Calculated properties

Q: What does harmonic transition-state theory on rev-vdW-DF2 give for the dissociation of adsorbed SiH into adsorbed H and Si on the Ni-terminated δ-Ni₂Si(100) surface (lattice parameters b < a < c) (remark: this method missed its lab check on barriers)?
A: The log10 of the forward rate constant in s⁻¹ at 200 °C is 11.4, the log10 of the forward rate constant in s⁻¹ at 300 °C is 11.7 and the log10 of the forward rate constant in s⁻¹ at 400 °C is 12.0.

Task: estimate the harmonic transition-state theory on RPBE//rev-vdW-DF2 result for the reaction Rh(Cp)* → Rh* + (Cp)* on Al/Rh-terminated RhAl(110) (remark: a much lower path may exist; DFT didn't follow the whole path).
Answer: log10 of the forward rate constant in s⁻¹ at 200 °C -10.6, log10 of the forward rate constant in s⁻¹ at 300 °C -6.6, log10 of the forward rate constant in s⁻¹ at 400 °C -3.7 and lg(k_rev/s⁻¹) at 300 °C, site-normalised, unit coverages 3.7

Q: What does harmonic transition-state theory on RPBE//rev-vdW-DF2 give for the hexagonal MoSi₂(101̄1) surface reaction Si₂H₆(ad) + F(ad) → SiH₃SiH₂(ad) + HF(ad) (Si termination)?
A: The log10 of the forward rate constant in site⁻¹ s⁻¹ at 200 °C and unit coverages is -5.3, the log10 of the forward rate constant in site⁻¹ s⁻¹ at 300 °C and unit coverages is -2.3 and the log10 of the forward rate constant in site⁻¹ s⁻¹ at 400 °C and unit coverages is -0.1.

Task: estimate the harmonic transition-state theory on RPBE//rev-vdW-DF2 result for the reaction CH3C(O)CHCCH* → CH3CCHCCH* + O* on Mo(321).
Answer: log10 of the forward rate constant in s⁻¹ at 200 °C 2.6, log10 of the forward rate constant in s⁻¹ at 300 °C 4.3, log10 of the forward rate constant in s⁻¹ at 400 °C 5.6 and lg(k_rev/s⁻¹) at 300 °C, site-normalised, unit coverages -6.1